First-principles data

r2SCAN gives a Zn atom (bonded to 4 O; to 5 O without the defect; 2.20 Å from the defect) at an O vacancy (charge 0; the missing O was bonded to 1 Ga and 2 Zn; nearest metals Ga at 1.5 Å, Zn at 1.5 Å, Zn at 2.2 Å, Ga at 3.2 Å and Ga at 3.6 Å) in InGaZnO4 with an amorphous structure (remark: not checked against measurements; a learned potential made the glass; with the core hole its sign may differ) an initial-state Zn 1s binding energy relative to the average for zinc in the defect-free film of -0.06 eV and a ΔE_B(Zn 1s, initial state) with respect to the same site in the defect-free cell of 0.54 eV. r2SCAN gives a Zn atom (bonded to 4 O; to 5 O without the defect; 3.92 Å from the defect) at interstitial H (charge +1; as a hydroxyl; nearest metals Zn at 2.5 Å, Zn at 2.5 Å, In at 2.6 Å, Zn at 2.7 Å and In at 2.7 Å) in amorphous In-Ga-Zn oxide (In:Ga:Zn = 1:1:4) (remark: not checked against measurements; a learned potential made the glass; includes a lasting rearrangement of the glass; without the cell's charged background, about 0.2 eV higher per unit of positive charge; with the core hole its sign may differ) an initial-state Zn 1s binding energy relative to the average for zinc in the defect-free film of 0.11 eV and a ΔE_B(Zn 1s, initial state) with respect to the same site in the defect-free cell of 0.08 eV. r2SCAN predicts that a Zn atom (bonded to 4 O; 3.64 Å from the defect) at an O vacancy holding one H (charge -1; as H on metal; the missing O was bonded to 4 Zn; nearest metals Zn at 1.3 Å, Zn at 1.7 Å, Zn at 1.7 Å, Zn at 2.8 Å and In at 3.3 Å) in non-crystalline In-Zn oxide of metal composition In:Zn = 1:3 (remark: not checked against measurements; a learned potential made the glass; it may ionize in a larger cell; metals trap two of the electrons, and in HSE06 such forms are almost never as stable as charge +1; includes a lasting rearrangement of the glass; without the cell's charged background, about 0.2 eV higher per unit of positive charge; with the core hole its sign may differ) has an initial-state Zn 1s binding energy relative to the average for zinc in the defect-free film of 0.18 eV and a ΔE_B(Zn 1s, initial state) with respect to the same site in the defect-free cell of -0.13 eV.